DFT (LDA) predicts that monoclinic Al1 In2 N4 Y1 [P2/m, No. 10] has a V/N of 12 Å3/atom.
revTPSS predicts that monoclinic Al5 Cu1 Ni2 Ru2 [P2/m, No. 10] has a near-Fermi-level density of states (DOS, window half-width ≈ 0.2 eV) of 0.339 states/eV per atom.